Simulation summary

[SevenNet-l3i5 (machine-learned potential)] Zr₃HfO₈ [C2/c, monoclinic]: highest Γ-point phonon frequency of the simulation cell = 689.8 cm^-1, E − E(P4̄m2 ordering) = -1.336 meV/atom
[LDA] HfWN [P31m, trigonal], (112̄0) plane strained biaxially by +0.8%: calculated energy gap = 0.00 eV
[GFN1-xTB (tight binding)] Ga₃PAs₂ [P3m1, trigonal], (0001) plane strained biaxially by +1%: strain energy per atom = 1.767 meV/atom, ⟨σ∥⟩ (tension positive) = 1.198 GPa
[SevenNet-0 (machine-learned potential)] CoPdNi [P3m1, trigonal], (112̄0) plane strained biaxially by -1%: V/N = 12.5 A^3/atom
[LDA] SiSn [P3m1, trigonal], (0001) plane strained biaxially by -1.5%: calculated energy gap = 0.37 eV
[rev-vdW-DF2] W₂SSe₃ [P3̄m1, trigonal], ordering with P3̄m1 symmetry, 20% of pairs unlike: a-axis lattice constant = 3.268 Å, lattice parameter c = 25.85 Å, ρ_calc = 8.845 g/cm^3, average nearest-neighbor distance = 2.504 Å
[GGA-PBEsol] Pb₃VO₅ [I4/mcm, tetragonal]: V/N = 15.9 A^3/atom
[TPSS] Ag₂CuSn [Pmn2₁, orthorhombic], (001) plane strained biaxially by -3.6%: DOS near EF (about ±0.2 eV) = 0.254 states/eV per atom
[GFN1-xTB (tight binding)] Si₂GeSn [P4̄m2, tetragonal], (001) plane strained biaxially by +1%: wavenumber of the lowest-lying optical phonon at the Brillouin zone centre (negative if imaginary) = 44.58 cm^-1
[GGA-PBEsol] InGaPSb [Pmm2, orthorhombic], (100) plane strained biaxially by -1.2%: maximum distance from Sb to its first-shell neighbors = 2.749 Å, out-of-plane strain ε⊥ for the (100) orientation = 0.817 %
[PBE+D3(BJ)] LiZr₄N₄Cl₄ [R3̄m, rhombohedral], (0001) plane strained biaxially by +1.5%: out-of-plane strain ε⊥ for the (0001) orientation = -1.054 %
[PET-MAD-S 1.6+D3(BJ) (machine-learned potential)] HfGeSi4N8 [F-43m]: V/N = 9.2 A^3/atom